formula & case & method & remark & E_k(slab) after 24.6 fs [eV] & E_k(slab) after 33.2 fs [eV] & E_k(slab) after 39.6 fs [eV] & E_k(slab) after 45.9 fs [eV] & E_k(slab) after 52.3 fs [eV] & E_k(slab) after 92.9 fs [eV] \\
\hline
hydroxylated monoclinic HfO2(-111), 2.3 terminal and 2.3 bridging OH groups per square nanometre, after 3.1 OH-to-chlorine exchanges per square nanometre & one impact of a neutral 50 eV Ar atom, θ_i = 0°, aimed at a spot 0.1 Å from the highest-lying Hf atom, trajectory line 1.87 Å from O lying at the top and 0.10 Å from Hf lying 1.0 Å below the top, T = 0 K, depth counted down from the host's highest atom, negative above it & r2SCAN molecular dynamics & the pseudopotentials make the closest collision's repulsion too high; the total energy wasn't well conserved; one trajectory, not a mean & 8.35 & 25.74 & 23.72 & 22.23 & 20.77 & 10.43 \\